Computed values

r2SCAN+SOC predicts that free holes in chopinite Mg3(PO4)2 (remark: The holes are so heavy that they may hop rather than move in bands, which the calculation assumes) has a peak thermoelectric power factor per relaxation time at room temperature of 15 ×10¹⁰ W/(m K² s), a peak thermoelectric power factor per relaxation time at 600 K of 18 ×10¹⁰ W/(m K² s) and a peak thermoelectric power factor per relaxation time at 900 K of 17 ×10¹⁰ W/(m K² s).
HSE06+SOC gives free holes in monoclinic GeNb2O6 (space group Cc, monoclinic) a peak thermoelectric power factor per relaxation time at room temperature of 7.6 ×10¹⁰ W/(m K² s), a peak thermoelectric power factor per relaxation time at 600 K of 14 ×10¹⁰ W/(m K² s) and a peak thermoelectric power factor per relaxation time at 900 K of 16 ×10¹⁰ W/(m K² s).